Computed values

Zn hopping between interstitial positions in zinc-blende ZnTe (ion charge: 2, path: the easiest) was studied in r²SCAN+rVV10 on a learned potential's paths, where its migration energy barrier equals 0.32 eV.